We ran r2SCAN on orthorhombic SnCaCs₂O₄ [Pca2₁, orthorhombic] and found that its calculated minimum vertical gap between the valence and conduction bands is 3.51 eV.
We ran HSE06 on monoclinic TaNaSeF₄ [Cc, monoclinic] and found that its calculated minimum vertical gap between the valence and conduction bands is 2.76 eV.